Simulation summary

HSE06 ΔSCF on r²SCAN+rVV10 geometries run on surface-hydroxylated m-HfO2(-111) (2.3 OH_t and 2.3 OH_br per nm²), Cl atom (bonded to Hf of the surface; accepting an H bond from O) of reacted SiMe2Cl2 (split into C2H6ClSi (on Hf and O) and Cl (on Hf)), θ = 0.76 nm⁻² (remark: not checked against measurements; other products may be lower) finished: core-level Cl 2p3/2 binding-energy shift (relative to Cl bonded to Si in gaseous SiMe2Cl2) = -2.91 eV